## CrPd5Au6 (Immm)
DFT-r2SCAN results
remark: not the ground state
net moment: 0.35 μB per atom

## La2Ru2Ir2As3P (C2)
DFT-r2SCAN results
volume: 19.1 Å³ per atom

## Ti2Rh4NiPd (Cmmm)
DFT (LDA) results
remark: doubtful: it includes the strain energy of another functional's geometry
energy of mixing from TiRh2Ni and TiRh2Pd in the P4/mmm structure: 2.873 meV/atom

## (10-10)-oriented Sc2Ir3Ga surface (P-3m1), 11.5 Å thick film
OFR2 results
remark: doubtful: it includes the strain energy of another functional's geometry
surface energy: 2.24 J/m²